{"formula": "rhombohedral Cs3Li3Bi2", "sg": "R-3m, No. 166", "xc": "HSE06 hybrid DFT", "density [g/cm³]": 4.162, "mean distance to the nearest neighbour [Å]": 3.235, "lattice constant a [Å]": 6.882, "lattice constant c [Å]": 24.44, "mean distance from the Bi site to its 3 nearest neighbours [Å]": 2.752}
{"formula": "orthorhombic MgCuZn", "sg": "Imma, No. 74", "xc": "r2SCAN meta-GGA", "density [g/cm³]": 5.712, "mean distance to the nearest neighbour [Å]": 2.638, "lattice constant a [Å]": 5.007, "lattice constant b [Å]": 5.054, "lattice constant c [Å]": 7.042, "mean distance from the Cu site to its 12 nearest neighbours [Å]": 2.722}
{"formula": "orthorhombic Ru3Ni2", "sg": "Cmmm, No. 65", "xc": "DFT (PBEsol)", "density [g/cm³]": 11.40, "mean distance to the nearest neighbour [Å]": 2.439, "lattice constant a [Å]": 3.887, "lattice constant b [Å]": 12.19, "lattice constant c [Å]": 2.587, "mean distance from the Ru site to its 14 nearest neighbours [Å]": 2.723}
{"formula": "tetragonal Pt5Au", "sg": "P4/mmm, No. 123", "xc": "r2SCAN meta-GGA", "density [g/cm³]": 20.74, "mean distance to the nearest neighbour [Å]": 2.780, "lattice constant a [Å]": 2.801, "lattice constant c [Å]": 11.96, "mean distance from the Au site to its 12 nearest neighbours [Å]": 2.852}
{"formula": "hexagonal MoSnS2Se2", "sg": "P-6m2, No. 187", "xc": "r2SCAN+D3(BJ)", "density [g/cm³]": 5.615, "mean distance to the nearest neighbour [Å]": 2.571, "lattice constant a [Å]": 3.448, "lattice constant c [Å]": 12.54, "mean distance from the Mo site to its 6 nearest neighbours [Å]": 2.476}
{"formula": "rhombohedral K3Ag3Sb2", "sg": "R-3m, No. 166", "xc": "r2SCAN meta-GGA", "density [g/cm³]": 4.569, "mean distance to the nearest neighbour [Å]": 3.082, "lattice constant a [Å]": 6.149, "lattice constant c [Å]": 22.79, "mean distance from the K site to its first shell of neighbours [Å]": 3.847}
{"formula": "monoclinic AgBSe2", "sg": "C2/c, No. 15", "xc": "r2SCAN meta-GGA", "density [g/cm³]": 5.258, "mean distance to the nearest neighbour [Å]": 2.187, "lattice constant a [Å]": 8.060, "lattice constant b [Å]": 9.122, "lattice constant c [Å]": 5.520, "β of the conventional cell [°]": 120.6}
{"formula": "rhombohedral NbZrCN", "sg": "R3m, No. 160", "xc": "r2SCAN meta-GGA", "density [g/cm³]": 7.432, "mean distance to the nearest neighbour [Å]": 2.249, "lattice constant a [Å]": 3.208, "lattice constant c [Å]": 15.80, "mean distance from the Nb site to its 6 nearest neighbours [Å]": 2.249}
{"formula": "RuCuIr2", "sg": "Fm-3m", "xc": "r2SCAN meta-GGA", "density [g/cm³]": 16.27, "mean distance to the nearest neighbour [Å]": 2.630, "lattice constant a [Å]": 6.075, "mean distance from the Ir site to its 8 nearest neighbours [Å]": 2.630}
{"formula": "tetragonal Li2HfZnIn2", "sg": "I4mm, No. 107", "xc": "r2SCAN meta-GGA", "density [g/cm³]": 7.502, "mean distance to the nearest neighbour [Å]": 2.797, "lattice constant a [Å]": 4.530, "lattice constant c [Å]": 21.03, "mean distance from Zn to its 8 nearest neighbours [Å]": 2.818, "mean distance from In to its 8 nearest neighbours [Å]": 2.893}
{"formula": "monoclinic Ba2SeSI2", "sg": "C2, No. 5", "xc": "HSE06 hybrid DFT", "density [g/cm³]": 4.556, "mean distance to the nearest neighbour [Å]": 2.984, "mean distance from S to its nearest neighbour [Å]": 2.240, "mean distance from Se to its nearest neighbour [Å]": 2.240}
{"formula": "monoclinic BaSr3Pd4Ag2", "sg": "C2, No. 5", "xc": "r2SCAN meta-GGA", "density [g/cm³]": 6.910, "mean distance to the nearest neighbour [Å]": 2.922, "lattice constant a [Å]": 7.493, "lattice constant b [Å]": 9.133, "lattice constant c [Å]": 7.499, "β of the conventional cell [°]": 102.7}
{"formula": "tetragonal LaRuGa5", "sg": "P4/mmm, No. 123", "xc": "DFT (PBEsol)", "density [g/cm³]": 7.342, "mean distance to the nearest neighbour [Å]": 2.698, "lattice constant a [Å]": 4.358, "lattice constant c [Å]": 7.010, "mean distance from the Ru site to its 8 nearest neighbours [Å]": 2.544}
{"formula": "cubic BaSr3O4", "sg": "Pm-3m, No. 221", "case": "+2% biaxial strain in the (001) plane", "xc": "HSE06 hybrid DFT", "density [g/cm³]": 5.144, "mean distance to the nearest neighbour [Å]": 2.599, "shortest distance from Sr to its first shell of neighbours [Å]": 2.599, "longest distance from Sr to its first shell of neighbours [Å]": 2.684, "strain normal to the (001) plane [%]": -1.227}
{"formula": "Zr2AuCu", "sg": "P4/mmm", "xc": "DFT (PBEsol)", "density [g/cm³]": 10.16, "mean distance to the nearest neighbour [Å]": 2.843, "lattice constant a [Å]": 3.362, "lattice constant c [Å]": 6.402, "mean distance from the Cu site to its 12 nearest neighbours [Å]": 2.973}
{"formula": "Pt3Hg2", "sg": "P-3m1", "xc": "r2SCAN meta-GGA", "density [g/cm³]": 19.03, "mean distance to the nearest neighbour [Å]": 2.836, "lattice constant a [Å]": 2.955, "lattice constant c [Å]": 11.39, "mean distance from the Hg site to its 12 nearest neighbours [Å]": 2.904}
{"formula": "PbSeS", "sg": "Ima2", "xc": "r2SCAN meta-GGA", "density [g/cm³]": 6.891, "mean distance to the nearest neighbour [Å]": 2.516, "lattice constant a [Å]": 7.678, "lattice constant b [Å]": 6.361, "lattice constant c [Å]": 6.280, "mean distance from Se to its nearest neighbour [Å]": 2.234}
{"formula": "CaCdLaAg", "sg": "P4mm", "xc": "r2SCAN meta-GGA", "density [g/cm³]": 5.978, "mean distance to the nearest neighbour [Å]": 3.265, "lattice constant a [Å]": 3.767, "lattice constant c [Å]": 7.815, "mean distance from the Cd site to its 14 nearest neighbours [Å]": 3.550}
{"formula": "WInAl2", "sg": "I4/mmm", "xc": "r2SCAN meta-GGA", "density [g/cm³]": 8.796, "mean distance to the nearest neighbour [Å]": 2.825, "lattice constant a [Å]": 3.996, "lattice constant c [Å]": 8.340, "mean distance from the In site to its 12 nearest neighbours [Å]": 2.867}
{"formula": "triclinic Ag2Au3Sn", "sg": "P1, No. 1", "xc": "r2SCAN meta-GGA", "density [g/cm³]": 13.99, "mean distance to the nearest neighbour [Å]": 2.905, "lattice constant a [Å]": 5.082, "lattice constant b [Å]": 5.096, "lattice constant c [Å]": 5.652, "mean distance from Au to its 12 nearest neighbours [Å]": 2.958}
{"formula": "cubic Ba4Te3S", "sg": "Pm-3m, No. 221", "xc": "r2SCAN meta-GGA", "density [g/cm³]": 4.811, "mean distance to the nearest neighbour [Å]": 3.465, "lattice constant a [Å]": 6.930, "mean distance from the S site to its 6 nearest neighbours [Å]": 3.465}
{"formula": "monoclinic SiPtO4", "sg": "P2/m, No. 10", "xc": "DFT (PBEsol)", "density [g/cm³]": 8.512, "mean distance to the nearest neighbour [Å]": 1.822, "lattice constant a [Å]": 4.350, "lattice constant b [Å]": 2.912, "lattice constant c [Å]": 4.423, "β of the conventional cell [°]": 90.27}
{"formula": "tetragonal LiCd2AlO4", "sg": "I-42m, No. 121", "xc": "r2SCAN meta-GGA", "density [g/cm³]": 5.116, "mean distance to the nearest neighbour [Å]": 1.916, "lattice constant a [Å]": 4.726, "lattice constant c [Å]": 9.382, "mean distance from the Cd site to its 4 nearest neighbours [Å]": 2.178}
{"formula": "LaBiO2I2", "sg": "P4mm", "xc": "r2SCAN meta-GGA", "density [g/cm³]": 6.610, "mean distance to the nearest neighbour [Å]": 2.728, "lattice constant a [Å]": 4.093, "lattice constant c [Å]": 9.505, "mean distance from the I site to its first shell of neighbours [Å]": 3.811}